First-principles data

monoclinic Co5Ni2 (space group C2/m, no. 12), (001) facet, thickness t = 5.4 Å by DFT (r2SCAN) => magnetic moment 1.60 μB per atom
tetragonal Pd12Ag3Ge (space group P4/mmm, no. 123), neutral point defect Ge_Ag (site 2 of 2), supercell size: 32 atoms by rev-vdW-DF2 => near-Fermi-level density of states (DOS, window half-width ≈ 0.4 eV) 0.815 states/eV per atom
tetragonal SrNi2Sb2 (space group P4/nmm, no. 129), (100) facet, thickness t = 8.9 Å by hybrid DFT (HSE06) => vacuum work function 3.95 eV
orthorhombic Ba2AuCu (space group Pmc21, no. 26), neutral point defect Va_Cu, supercell size: 32 atoms by HSE03 => near-Fermi-level density of states (DOS, window half-width ≈ 0.4 eV) 0.618 states/eV per atom
monoclinic WMo2Se4Te2 (space group Cm, no. 8), 2D form, 1L by r2SCAN+D3(BJ) (remark: doubtful) => ionization energy 5.58 eV
tetragonal Y2WO6 (space group P42/mnm, no. 136), point defect Mo_W, 1 out of 4 by DFT (r2SCAN) => cell parameter a 4.960 Å, lattice parameter c 9.918 Å, average bond length at the dopant site (6 nearest neighbors) 1.928 Å, ΔV_atom/V_atom -0.128 %
tetragonal Cd2GeSe4 (space group I-42m, no. 121), (101) facet, thickness t = 15.7 Å by DFT (r2SCAN) => calculated band gap 1.86 eV
UB2C (space group Pmma), (001) surface, 12.2 Å film by DFT (r2SCAN) => E_surf 3.16 J m-2
hexagonal Hf6AgSb2 (space group P-62m, no. 189) by hybrid DFT (HSE06) => near-Fermi-level density of states (DOS, window half-width ≈ 0.2 eV) 0.481 states/eV per atom
Pb3Sn2Se5, (010)-oriented film, thickness ≈ 9 Å, indexed as {100} in the underlying cubic cell, Mg substituted for the outermost Sn by DFT (LDA) => ionization energy 4.70 eV
tetragonal Ca4Cd3CuO8 (space group I4/mmm, no. 139) by DFT (r2SCAN) => volume per atom 13.7 Å³/atom
wolframite InTaO4 (space group P2/c, no. 13), point defect Zn_In, 1 out of 4 by DFT (r2SCAN) => ΔE_sub 3.08 eV
monoclinic K2TeSe3 (space group P21/c, no. 14), (001) facet, thickness t = 6.3 Å by hybrid DFT (HSE06) => calculated minimum direct band gap 2.921 eV
tetragonal HfCo4As2 (space group P42/mnm, no. 136) by hybrid DFT (HSE06) => magnetic moment 0.89 μB per atom
Cr3Ir (space group Pm-3n), iridium-site bismuth, 1 in 8 by OFR2 => near-Fermi-level density of states (DOS, window half-width ≈ 0.4 eV) 1.288 states/eV per atom
tetragonal Mo3B2 (space group P4/mbm, no. 127), point defect As_Mo (6-fold site), 1 out of 18 by DFT-PBEsol => ΔE_sub 3.14 eV
WCl2Br2 (space group Immm), neutral Br vacancy (site 1 of 2), 30-atom cell by DFT (LDA) => calculated E_LUMO − E_HOMO 0.000 eV
triclinic FeTi2O5 (space group P-1, no. 2) by DFT-PBEsol => maximum atom-resolved spin moment 3.382 μB
monoclinic Si3Ge2Sn (space group Cm, no. 8), (010) facet, 6.0 Å thick hydrogen-passivated film by vdW-DF2 => ionization energy 5.09 eV
tetragonal SrGa2O4 (space group I-42d, no. 122), neutral point defect Sr_i, supercell size: 28 atoms by DFT (r2SCAN) => largest atomic shift in the host crystal 1.225 Å
tetragonal FeNiGa2 (space group P4/mmm, no. 123), point defect Ru_Fe, 1 out of 8 by DFT (r2SCAN) => cell parameter a 4.192 Å, lattice parameter c 2.820 Å, average bond length at the dopant site (8 nearest neighbors) 2.541 Å, ΔV_atom/V_atom 5.761 %
Ba2Mg4InGa3 (space group P-4m2), Li substituting for Mg (site 2 of 3), 1 in 16 by DFT (r2SCAN) => ΔE_sub 0.40 eV
hexagonal SiGe (space group P-6m2, no. 187), neutral point defect Va_Ge (site 1 of 3), supercell size: 36 atoms by DFT (LDA) (remark: doubtful) => total magnetization of the cell 0.004 μB
hexagonal BaAuGe (space group P-6m2, no. 187), (11-20) facet, thickness t = 6.7 Å by DFT-PBEsol => near-Fermi-level density of states (DOS, window half-width ≈ 0.2 eV) 0.808 states/eV per atom